Calculated properties

## Ga₂InAlSb₂As₂ in Pm
DFT-r2SCAN results
alloy formation enthalpy from the Pm parent compounds AlInGa₂Sb₄ and AlInGa₂As₄: 28.79 meV atom⁻¹